amorphous InGaZnO4 (cooled at 270 K/ps), O atom (bonded to 1 In and 3 Zn; 3.98 Å from the defect) at an O vacancy holding one H (charge -1; as H on metal; the missing O was bonded to 2 In, 1 Ga and 1 Zn; nearest metals In at 1.9 Å, Ga at 1.9 Å, Zn at 2.0 Å, In at 2.7 Å and Ga at 3.6 Å) by LAK on r2SCAN geometries (remark: such values missed their lab check; a learned potential made the glass; it may ionize in a larger cell; metals trap two of the electrons, and in HSE06 such forms are almost never as stable as charge +1) => quadrupole coupling C_Q of ¹⁷O -2.63 MHz